Crystal, Case, Functional, Remark, Bader charge q of the zirconium atom [e], "Q_Bader(ligands, total) [e]", Outward movement of the Zr atom [Å], Minimum Zr-surface bond length [Å], no. of Zr-surface bonds left
fluorinated (-111) surface of monoclinic ZrO₂ with 18.0 F atoms per nm², "top Zr atom (originally bonded to 6 F; already out on the surface, 6.4 Å from its lattice site) carrying 1 NH2 (the surface has 1 F fewer), on a reconstructed surface, cell area 1.33 nm²", r2SCAN+rVV10, "includes a rearrangement of the surface; the surface has many rebuilt forms, and lower ones may exist; the surface is metastable, as it has a lower form", 2.77, -0.52, -2.69, 2.04, 6
β-ZrF4(100) with one added ZrF4 unit, "added Zr atom (originally bonded to 6 F) carrying 1 THF, 1.54 nm² cell", r2SCAN+rVV10, -, 2.85, 0.14, 0.17, 2.11, 4